Calculated properties

* Nb7MoN8 (space group Pmm2), +0.8% biaxial strain in the (010) plane: PET-OMat-S (machine-learned potential) energy relative to the unstrained cell 2.677 meV/atom, mean in-plane stress, positive in tension 5.011 GPa